Computed values

With DFT-r2SCAN, we obtain for orthorhombic In2IrBa in Cmcm, orthorhombic a net magnetization of 0.00 μ_B/atom.

With r²SCAN, from the optical spectrum, we obtain for Li2ZnAl in Fm-3m a Drude plasma energy ħω_p of 8.35 eV.

Calculations on hexagonal Nb3ScO6 in P6_322, hexagonal with DFT-r2SCAN yield a net magnetization of 0.00 μ_B/atom.

With DFT (LDA), we obtain for cubic MoTiCs2N4 in F-43m, cubic a mean atomic volume of 19.5 Å³ per atom.

With DFT-r2SCAN, we obtain for tetragonal SnPd2Mg in P4/mmm, tetragonal a formation energy per atom of -0.56 eV per atom.

With DFT-HSE06, we obtain for tetragonal AlGaPd2Ta2 in P-4m2, tetragonal a calculated direct gap Eg^dir of 0.67 eV, a density of 10.40 g/cm³ and an energy relative to the most stable decomposition products of 313 meV atom⁻¹.

Calculations on cubic RhCaH3 in Pm-3m, cubic with DFT-r2SCAN yield a density of 5.05 g/cm³, an energy relative to the most stable decomposition products of -14 meV atom⁻¹, a cohesive energy of 3.56 eV per atom and a DOS(EF) of 0.17 per eV per atom.

With r²SCAN+rVV10, we obtain for InS in Pnma a net magnetization of 0.00 μ_B/atom.

Calculations on 6R-CaGe2 with DFT-r2SCAN yield a −ε′/ε″ (633 nm) of 0.00, a reflectivity at 633 nm of 45 %, a visible light transmittance of a film 10 nm thick of 21 % and a polarization contrast in reflectance at 633 nm of 3 points.

Calculations on NaCu3Se2 in C2/m with r²SCAN+rVV10 yield a formation energy per atom of -0.42 eV per atom.

With r²SCAN+rVV10, we obtain for trigonal LiKSiF6 in P312, trigonal a mean atomic volume of 13.2 Å³ per atom.

Calculations on Th2PoTe in P4/mmm with r²SCAN+rVV10 yield a mean atomic volume of 29.4 Å³ per atom.

With phonons alone in r²SCAN, at 300 K, we obtain for cubic Al2RhLi in Fm-3m, cubic a r2SCAN electron mean free path at room temperature of 10.4 nm.

With r²SCAN+rVV10, we obtain for tetragonal AuI2Cl in P-42_1m, tetragonal an I EFG Vzz of 101.50 10²¹ V/m², an EFG asymmetry parameter η at I of 0.35 and a highest pure quadrupole resonance frequency of iodine-127 of 494.8 MHz.

With DFT-PBEsol, we obtain for ScWC2 in P63/m a mean atomic volume of 10.9 Å³ per atom.

With DFT-HSE06, we obtain for rhombohedral AlGaO3 in R3m, rhombohedral a mean atomic volume of 9.5 Å³ per atom.

Calculations on rhombohedral VAlCa2O6 in R-3, rhombohedral with DFT-r2SCAN yield a net magnetization of 0.00 μ_B/atom.

With r²SCAN+rVV10, we obtain for Ni2TiTe2 in R-3m a density of 6.98 g/cm³, an energy relative to the most stable decomposition products of 42 meV atom⁻¹, a cohesive energy of 4.45 eV per atom and a DOS(EF) of 0.44 per eV per atom.

Calculations on orthorhombic AuKTe in Pmma, orthorhombic with DFT-r2SCAN yield a net magnetization of 0.00 μ_B/atom.

With rev-vdW-DF2, we obtain for rhombohedral Zr2ONCl2 in R3m, rhombohedral a net magnetization of 0.00 μ_B/atom.

With DFT-PBEsol, we obtain for rhombohedral PaCuCl6 in R-3, rhombohedral (remark: without LO-TO splitting) an ω_max(Γ) of 333 cm⁻¹.

With DFT-HSE06, we obtain for tetragonal YbB2S4 in I422, tetragonal a calculated direct gap Eg^dir of 1.98 eV.

With r²SCAN, for the best-conducting or the mean polarisation, we obtain for tetragonal Al2Au2Sr in P4/nmm, tetragonal an energy of the lowest-lying plasmon mode for the most conducting or the mean polarization of 8.48 eV.

Calculations on NaBeN in P4/nmm (temperature: 300, carriers: electrons, doping: 19) with DFT-r2SCAN yield a polar optical phonon scattering rate of electrons in the pure crystal at room temperature of 26.4 per ps and an electronic relative permittivity εel provided to AMSET of 4.1.